Computed values

At the LAK level, AlFeLa₂O₆ in P4/mmm (remark: doubtful: it includes the strain energy of another functional's geometry) shows a heat of formation of -3.12 eV atom⁻¹. According to rSCAN, orthorhombic TiBaO₃ has a heat of formation of -3.42 eV atom⁻¹. In experiments on TiBaO3 (P4mm), the formation enthalpy is -1659.8 kJ/mol, or -3.4405 eV/atom (298 K). According to PBEsol, TiGe in P63/mmc (remark: doubtful) has an average DOS within approximately ±0.2 eV of the Fermi level of 0.453 states/eV per atom. At the PBEsol level, Al₆WTa in P6̄m2 shows a mean atomic volume of 15.4 Å³ per atom. At the LDA level, ordered Bi₂Se₀.₇₅S₀.₂₅ in P3m1 shows a heat of formation of -0.19 eV atom⁻¹. According to PBE, AlIn₂PSb₂ in Cm ((001) plane strained biaxially by +1.6%, remaining dimensions unchanged) has a mean nearest-neighbour (NN) spacing of 2.676 Å, a distance from phosphorus to the closest atom in its first coordination shell of 2.464 Å and a longest P–neighbour distance in the first coordination sphere of 2.687 Å. According to PBEsol, Hf₂BiKO₆ in P4/mmm has a mean atomic volume of 13.6 Å³ per atom. At the PBEsol level, GaAlIn₂S₆ in P6̄m2 shows a density of 4.171 g/cm³, a mean nearest-neighbour (NN) spacing of 2.429 Å, a lattice parameter a of 3.948 Å, a unit-cell edge length c of 15.30 Å and an average distance from the S site to its first coordination shell of 2.465 Å.